{"compound": "BaRh3Zn2", "space_group": "#191", "method": "PBEsol", "K_0 [GPa]": 125}
{"compound": "C3CrMoW(11-20) surface", "space_group": "#156", "system": "4.3 Å film", "method": "HSE06", "work function Φ [eV]": 4.45}
{"compound": "LiO6ScSi2 pyroxene(001) surface", "space_group": "#15", "system": "7.5 Å film", "method": "r²SCAN", "calculated band gap [eV]": 2.74}
{"compound": "HfSTe", "space_group": "#164", "system": "Bi dopant on a Te site (Bi_{Te}), 1 in 8", "method": "PET-OMAD-S (machine-learned potential)", "remark": "doubtful: it includes the strain energy of another functional's geometry", "ΔE_sub [eV]": 1.49}
{"compound": "Al2Ni4ScTi", "space_group": "#123", "system": "Zr dopant on a Ti site (Zr_{Ti}), 1 in 4", "method": "PBEsol", "ΔE_sub [eV]": 0.19}
{"compound": "CaCl2-type O2Pt(001) surface", "system": "7.9 Å film", "method": "r²SCAN", "surface energy per unit area [J/m²]": 2.69}
{"compound": "FeNiPt2(100) surface", "space_group": "#119", "system": "9.3 Å film", "method": "AM05", "magnetic moment [μ_B/atom]": 1.11}
{"compound": "Cu2Bi2O2SSe", "space_group": "P4mm", "method": "rVV10", "remark": "without LO-TO splitting", "highest phonon wavenumber at q = 0 (without LO–TO splitting) [1/cm]": 408}